Computed values

Crystal  Space group  Theory  Formation energy [eV per atom]
La2RhAu3  Pmm2  DFT (r2SCAN)  -0.8
Pt3TeS8  R-3m, rhombohedral  r2SCAN+rVV10  -0.3
ScZr4Cu  P4/mmm  DFT (r2SCAN)  0.0
Ba3WO6  P-1, triclinic  DFT (r2SCAN)  -2.9